Calculated properties

When CrB-type ScGa(100) (thickness t = 7.9 Å) is calculated with GGA-PBEsol, the workfunction is 3.5 eV. We ran GGA-PBEsol on the (001) surface of Cu2ZrTe3 in C2/m (14.3 Å film) and found that its workfunction is 4.2 eV. When a sheet of AgGeSeS2 in C2/m (1 layer) is calculated with DFT-LDA, the workfunction is 5.3 eV. When a sheet of GeBiTe3 in P21/m (1-layer) is calculated with r²SCAN, the workfunction is 5.0 eV. We ran HSE on a (010) film of Ca2Ga3Al (ca. 9 Å thick, in the ordered crystal's own setting, outermost Al sites occupied by In) and found that its workfunction is 3.9 eV. When the (010) surface of Sc4BBr3Cl2 in C2/m (5.4 Å film) is calculated with r2SCAN+SOC, the workfunction is 2.7 eV. We ran GGA-PBEsol on Ni2AgCuAl6(11-20) in P3m1 (thickness t = 8.2 Å) and found that its workfunction is 4.6 eV. When BaAg2Al(10-10) in P63/mmc (thickness t = 4.0 Å) is calculated with r2SCAN+SOC, the workfunction is 3.4 eV. When V3SiC(001) in Pnma (thickness t = 11.1 Å) is calculated with HSE (remark: doubtful: the k-mesh, or the interpolation on it, may be too coarse), the workfunction is 4.2 eV. We ran v2-sregTM on the (101) surface of LaSc2In3 in P4/mmm (10.3 Å film) and found that its workfunction is 3.6 eV. When Sc2PBi(11-20) in P63/mmc (thickness t = 7.6 Å) is calculated with HSE, the workfunction is 4.1 eV. We ran r2SCAN+D3(BJ)-ATM+SOC on the (001) surface of Mg3WN3 in Cmcm (11.1 Å film) and found that its workfunction is 3.3 eV. We ran HSE on a (101) film of MnFe2Al3 (slab thickness ca. 8 Å, Miller indices {310} in the underlying cubic lattice, In substitution at the outermost Al positions) (remark: doubtful) and found that its workfunction is 4.1 eV. When SrCa2Au(110) in P4mm (thickness t = 5.3 Å) is calculated with DFT-LDA, the workfunction is 1.8 eV. We ran r²SCAN on the (111) surface of Ni6In2C in Fm-3m (8.6 Å film) and found that its workfunction is 4.9 eV. We ran WC on Pd2NiF8(100) in C2/m (thickness t = 4.5 Å) (remark: not the ground state; doubtful: the result may owe much to the strain of another method's geometry) and found that its workfunction is 7.1 eV. We ran GGA-PBEsol on BaGa3Al(100) in I4mm (thickness t = 6.8 Å) and found that its workfunction is 3.7 eV. We ran HSEsol on Ca2CuO3(100) in Immm (thickness t = 8.1 Å) and found that its workfunction is 3.4 eV. When IrGe(100) in Pnma (thickness t = 8.3 Å) is calculated with SOGGA, the workfunction is 4.8 eV. When a (11-20) film of Mn2ZnC (ca. 8 Å thick, in the ordered crystal's own setting, outermost Mn sites occupied by Fe) is calculated with HSE (remark: doubtful), the workfunction is 4.3 eV. We ran GGA-PBEsol on an As dopant on a Se site (site 2 of 6) in a sheet of ScBi2SbSe6 (site fraction 1/24) (remark: doubtful) and found that its workfunction is 5.8 eV. When CaSc2Pd2(100) in P4/mbm (thickness t = 11.7 Å) is calculated with GGA-PBEsol, the workfunction is 3.6 eV. We ran WC on WRuNi2(100) in I4/mmm (thickness t = 3.6 Å) and found that its workfunction is 4.4 eV. We ran SG4 on a sheet of ZrTe and found that its workfunction is 3.5 eV. When YRhAu2(100) in I4/mmm (thickness t = 6.0 Å) is calculated with r²SCAN, the workfunction is 4.2 eV. When a sheet of SnMoSe3Te in Pm (2-layer slab) is calculated with r²SCAN (remark: doubtful), the workfunction is 5.6 eV. When AgIn5(110) in P4/mmm (thickness t = 6.9 Å) is calculated with HSE, the workfunction is 4.1 eV. We ran GGA-PBEsol on FePdSb4(001) in P21/c (thickness t = 6.4 Å) and found that its workfunction is 4.4 eV. When a Bi dopant on a Se site (site 1 of 2) in a sheet of Zr3S2Se4 (site fraction 1/12) is calculated with r2SCAN+D3(BJ)-ATM (remark: doubtful), the workfunction is 5.5 eV. We ran BEEF-vdW on the (110) surface of WPt3Ni in C2/c (8.4 Å film) and found that its workfunction is 5.2 eV. We ran GGA-PBEsol on MnAlSi(001) in P4/nmm (thickness t = 22.8 Å) and found that its workfunction is 4.7 eV. We ran GGA-PBEsol on a Bi dopant on a Ge site in a sheet of AlGeTe3 (site fraction 1/4) (remark: doubtful) and found that its workfunction is 5.1 eV.